Compound; Symmetry; Functional; Result
CaAg4Au intermetallic; F-43m; r²SCAN; "occupation n_4d per Ag atom 9.9; occupied Ag 4d band center relative to the Fermi level -5.03 eV; occupation n_5d per Au atom 9.8; occupied Au 5d band center relative to the Fermi level -4.02 eV"
Fe2Ni5Rh4 intermetallic; C2/m; r²SCAN; "occupation n_3d per Fe atom 6.5; occupied Fe 3d band center relative to the Fermi level -3.47 eV; occupation n_3d per Ni atom 8.8; occupied Ni 3d band center relative to the Fermi level -2.25 eV; occupation n_4d per Rh atom 8.3; occupied Rh 4d band center relative to the Fermi level -2.99 eV"
CaNiPdGa2 intermetallic; I-4m2; r²SCAN; "occupation n_3d per Ni atom 8.9; occupied Ni 3d band center relative to the Fermi level -1.81 eV; occupation n_4d per Pd atom 9.3; occupied Pd 4d band center relative to the Fermi level -3.74 eV; occupation n_4s per Ga atom 1.3; occupied Ga 4s band center relative to the Fermi level -6.72 eV"
W3Mn8Al intermetallic; P3m1; r²SCAN; "occupation n_5d per W atom 5.1; occupied W 5d band center relative to the Fermi level -2.56 eV; occupation n_3d per Mn atom 5.8; occupied Mn 3d band center relative to the Fermi level -2.76 eV; occupation n_3p per Al atom 2.7; occupied Al 3p band center relative to the Fermi level -3.74 eV"
CaYAg2 intermetallic; P4/mmm; r²SCAN; "occupation n_4d per Y atom 2.3; occupied Y 4d band center relative to the Fermi level -1.85 eV; occupation n_4d per Ag atom 9.8; occupied Ag 4d band center relative to the Fermi level -5.12 eV"
K2LuIrO6; Fm-3m; r²SCAN; "occupation n_5d per Ir atom 5.8; occupied Ir 5d band center relative to the Fermi level -5.85 eV; occupation n_2p per O atom 4.9; occupied O 2p band center relative to the Fermi level -2.82 eV"
Pd8Sn2Te; I4/mmm; r²SCAN; "occupation n_5s per Te atom 1.7; occupied Te 5s band center relative to the Fermi level -12.94 eV; occupation n_5p per Te atom 4.0; occupied Te 5p band center relative to the Fermi level -4.95 eV"
LaCuGeF; P4/nmm; r²SCAN; "occupation n_5d per La atom 1.7; occupied La 5d band center relative to the Fermi level -3.55 eV; occupation n_4f per La atom 0.2; occupied La 4f band center relative to the Fermi level -2.65 eV; occupation n_3d per Cu atom 9.7; occupied Cu 3d band center relative to the Fermi level -3.38 eV"